DFT results

PET-OMat-S (machine-learned potential) predicts that In3AlN3Sb (space group P3m1, no. 156) has a C11 of 141.8 GPa, a C12 of 67.52 GPa, a C13 of 18.73 GPa, a C33 of 71.10 GPa and a C44 of -4.86 GPa.
GFN1-xTB (tight binding) predicts that Pt7Ag (space group Fm-3m, no. 225) has a C11 of 193.7 GPa, a C12 of 182.8 GPa and a C44 of -3.95 GPa.